r²SCAN-L run on GaBNP (space group P3m1) finished: ΔE_f = -0.12 eV per atom
PET-MAD-S 1.6 (machine-learned potential) run on LiBaP (space group P-6m2) finished: ΔE_f = -1.08 eV per atom
DFT-HSE06 run on intermetallic CaYSn2 (space group Amm2) (remark: doubtful: it includes the strain energy of another functional's geometry) finished: ΔE_f = -0.73 eV per atom
DFT-r2SCAN run on intermetallic LiTiPtIn (space group F-43m) finished: ΔE_f = -0.76 eV per atom
DFT (LDA) run on ordered Mg0.2Hg0.4Zn0.4Se (space group I-4m2) finished: ΔE_f = -0.57 eV per atom
vdW-DF-cx run on Zr3InB4 (zirconium indium boride) (space group Pmmm) (remark: doubtful: it includes the strain energy of another functional's geometry) finished: ΔE_f = -0.81 eV per atom
LAK run on La2GaFeO6 (space group R-3) (remark: not the ground state; doubtful: it includes the strain energy of another functional's geometry) finished: ΔE_f = -2.97 eV per atom
vdW-DF-cx run on ordered Cd0.2Hg0.8S0.2Se0.8 (space group I-4m2) (remark: doubtful: it includes the strain energy of another functional's geometry) finished: ΔE_f = -0.32 eV per atom
DFT-r2SCAN run on Ga2SbB2P5 (space group Cm) finished: ΔE_f = -0.13 eV per atom
DFT-PBEsol run on La2InCu (space group Fm-3m) finished: ΔE_f = -0.23 eV per atom
DFT-r2SCAN run on Ca2LaSc (space group P4mm) finished: ΔE_f = 0.08 eV per atom
PET-MAD-S 1.6 (machine-learned potential) run on SrGeF6 (space group Fm-3m) finished: ΔE_f = -3.32 eV per atom
MS-B86bl run on intermetallic WRuCoCu (space group Pmmm) (remark: doubtful: it includes the strain energy of another functional's geometry) finished: ΔE_f = 0.15 eV per atom
DFT-r2SCAN run on CaTl2SiSe4 (space group I-42m) finished: ΔE_f = -0.95 eV per atom
MS1 run on intermetallic NbIr2Ga (space group I4/mmm) finished: ΔE_f = -0.58 eV per atom
DFT-PBEsol run on ordered HgS0.2Se0.8 (space group I-4m2) finished: ΔE_f = -0.20 eV per atom